{"formula": "perovskite LaO3Rh", "xc": "DFT-r2SCAN", "shear modulus [GPa]": 63, "Young's modulus [GPa]": 171}
{"formula": "tetragonal Ag2MgSiTe4", "sg": "I-4", "xc": "DFT-HSE06", "calculated least direct gap [eV]": 1.78, "calculated band gap with spin-orbit coupling [eV]": 1.56}
{"formula": "orthorhombic Cu2Se2SiTe2Zn", "sg": "Fmm2", "xc": "r2SCAN+rVV10", "net moment [μB per atom]": 0.00}
{"formula": "hexagonal O8SiSn6", "sg": "P6_3mc", "case": "(10-10) face", "xc": "DFT-r2SCAN", "surface energy [J/m²]": 0.24}